DFT results

monoclinic Sc5MoN6 (C2/m) / r²SCAN / elastic constant (C44): 177 GPa / elastic constant (C55): 174 GPa / elastic constant (C66): 172 GPa / elastic constant (C15): -8.5 GPa / elastic constant (C25): 3.4 GPa / elastic constant (C35): -0.3 GPa